Q: What does SevenNet-0 (machine-learned potential) give for trigonal gallium aluminum arsenide (GaAl2As3) (P3m1) (+1.5% (0001) biaxial strain)?
A: The strain-induced change in total energy is 4.187 meV atom⁻¹ and the average in-plane stress (σ_xx + σ_yy)/2 (tensile > 0) is 1.848 GPa.